With r²SCAN, we obtain for Hf4InGaO2 (P-6m2) a density of 12.13 g/cm³, a mean distance to the nearest neighbour of 2.477 Å, a lattice constant a of 3.095 Å, a lattice constant c of 15.36 Å and a mean distance from the O site to its 6 nearest neighbours of 2.319 Å.

With r²SCAN, we obtain for SrAu2As2 (I4/mmm) a density of 9.457 g/cm³, a mean distance to the nearest neighbour of 2.796 Å, a lattice constant a of 4.392 Å, a lattice constant c of 11.50 Å and a mean distance from the Au site to its 4 nearest neighbours of 2.700 Å.

With r2SCAN+D3(BJ), we obtain for SnBr3 (C2/m) a density of 3.738 g/cm³, a mean distance to the nearest neighbour of 2.467 Å, a lattice constant a of 6.871 Å, a lattice constant b of 11.91 Å, a lattice constant c of 8.101 Å and a β of the conventional cell of 106.1 °.

Calculations on NiPdAg4 (Pmmm) with r²SCAN yield a density of 10.55 g/cm³, a mean distance to the nearest neighbour of 2.755 Å, a lattice constant a of 2.820 Å, a lattice constant b of 3.920 Å, a lattice constant c of 8.495 Å and a mean distance from the Ni site to its 12 nearest neighbours of 2.777 Å.